Calculated properties

When an O atom (bonded to 2 In and 2 Ga; 2.93 Å from the defect) at an O vacancy holding one H (charge +1; as H on metal; the missing O was bonded to 2 Ga and 1 Zn; nearest metals Ga at 1.8 Å, Zn at 2.0 Å, Ga at 2.8 Å, Zn at 3.2 Å and In at 3.3 Å) in amorphous InGaZnO4 is calculated with DFT (r2SCAN) (remark: not checked against measurements; a learned potential made the glass; without the cell's charged background, about 0.2 eV higher per unit of positive charge; with the core hole its sign may differ), the initial-state O 1s core-level shift (CLS) from the mean O binding energy in the defect-free film is 0.47 eV and the O 1s binding energy shift in the initial-state approximation, relative to the same atom without the defect is -0.06 eV.